Computed values

Crystal, Symmetry, Theory, Atomic volume [Å^3/atom]
mercurous perrhenate (HgReO4), P-1, r2SCAN, 17.6